{"compound": "tetragonal lutetium yttrium aluminum oxide (Lu2YAlO6)", "space_group": "I4/m", "method": "TPSS", "remark": "doubtful", "orientationally averaged effective hole mass (harmonic average) [m0]": 1.814}
{"compound": "tetragonal Zr2GeSiO8", "space_group": "I-4", "system": "uniaxial strain ε = -1.6% along [100]", "method": "rigid-ion Morse (force field)", "volume per atom [Å³/atom]": 10.2}
{"compound": "rhombohedral vanadium chromium nitride (VCr2N3)", "space_group": "R32", "method": "AM05", "near-Fermi-level density of states (DOS, window half-width ≈ 0.2 eV) [states/eV per atom]": 0.696}
{"compound": "HfTiN2", "space_group": "P4/mmm", "system": "at 6 GPa", "method": "SCAN", "volume per atom [Å³/atom]": 10.3}